DFT results

DFT (r2SCAN) predicts that hexagonal Cr1 Ni1 P1 (space group P-62m) has a colour CIELAB (L*) of 74, a colour CIELAB (a*) of -1, a colour CIELAB (b*) of 4 and a colour CIELAB (C*) of 4.
DFT (r2SCAN) predicts that ScWN3 (space group P21/m) has an elastic constant (C46) of 27.5 GPa.
r²SCAN+U+rVV10 gives K2MnSnI6 (space group R-3) a magnetic moment of 0.00 μB/atom.
DFT (r2SCAN) gives trigonal As2 Ba1 Ni2 U1 (space group P-3m1) a nearest neighbours (Ni–As) of 2.40 Å, a nearest neighbours (U–Ni) of 2.87 Å and a nearest neighbours (Ba–As) of 3.34 Å.